formula & space group & lab value & functional & result \\
\hline
AgOsO$_{3}$ & Fd$\bar{3}$m & - & r²SCAN & mass density 8.73 g/cm^3; decomposition energy (negative if stable) 49 meV atom⁻¹; cohesive energy 4.70 eV atom⁻¹; N(E$_{F}$) 0.06 per eV per atom \\
TlF-I & P4/nmm & TlF (Pbcm): cohesive energy = 582 kJ/mol (heats of formation); TlF (orthorhombic, Pbcm): density = 8.36 g/cm³ & r2SCAN+rVV10 & mass density 8.66 g/cm^3; decomposition energy (negative if stable) 19 meV atom⁻¹; cohesive energy 3.49 eV atom⁻¹ \\
MgPtO$_{3}$ & R3c & - & r²SCAN & mass density 8.46 g/cm^3; decomposition energy (negative if stable) 21 meV atom⁻¹; cohesive energy 4.76 eV atom⁻¹ \\
YbMgBi$_{2}$ & P4/nmm & - & r²SCAN & mass density 8.79 g/cm^3; decomposition energy (negative if stable) 36 meV atom⁻¹; cohesive energy 2.68 eV atom⁻¹; N(E$_{F}$) 0.63 per eV per atom \\
LuNiIn4 & Cmcm & - & r²SCAN & mass density 8.99 g/cm^3; decomposition energy (negative if stable) 44 meV atom⁻¹; cohesive energy 3.42 eV atom⁻¹; N(E$_{F}$) 0.25 per eV per atom \\
LiLuO2 & I41/amd & - & r²SCAN & mass density 7.50 g/cm^3; decomposition energy (negative if stable) 7 meV atom⁻¹; cohesive energy 6.07 eV atom⁻¹ \\
Zr$_{3}$Cu$_{4}$Zn & Im$\bar{3}$m & - & r²SCAN & mass density 7.53 g/cm^3; decomposition energy (negative if stable) 169 meV atom⁻¹; cohesive energy 4.32 eV atom⁻¹; N(E$_{F}$) 0.63 per eV per atom \\
TaNbC$_{2}$ & P6$_{3}$/mmc & - & r²SCAN & mass density 11.10 g/cm^3; cohesive energy 8.02 eV atom⁻¹; N(E$_{F}$) 0.224 per eV per atom \\
SnO & P2$_{1}$/c & SnO (P4/nmm): density = 6.5 g/cm³ & optB86b-vdW & mass density 5.69 g/cm^3; decomposition energy (negative if stable) 28 meV atom⁻¹ \\
In3Sn & P4/mmm & - & r²SCAN & mass density 7.24 g/cm^3; cohesive energy 2.56 eV atom⁻¹; N(E$_{F}$) 0.47 per eV per atom \\
La$_{2}$NBrCl$_{2}$ & C2/c & - & r²SCAN & mass density 4.72 g/cm^3; cohesive energy 5.18 eV atom⁻¹ \\
InGaSeS & P6$_{3}$mc & - & rev-vdW-DF2 & mass density 4.74 g/cm^3; decomposition energy (negative if stable) 36 meV atom⁻¹ \\
SrCuSeF & P4/nmm & - & r²SCAN & mass density 5.70 g/cm^3; decomposition energy (negative if stable) -14 meV atom⁻¹; cohesive energy 4.53 eV atom⁻¹ \\
Cs2PdAs2 & Cmcm & - & r2SCAN+rVV10 & mass density 5.23 g/cm^3; cohesive energy 3.08 eV atom⁻¹ \\
NiCrF$_{6}$ & R$\bar{3}$ & - & r2SCAN+U & mass density 4.00 g/cm^3; decomposition energy (negative if stable) -33 meV atom⁻¹ \\
ZrNbSi & Pnma & - & r²SCAN & mass density 6.50 g/cm^3; decomposition energy (negative if stable) -51 meV atom⁻¹; cohesive energy 6.41 eV atom⁻¹; N(E$_{F}$) 0.56 per eV per atom \\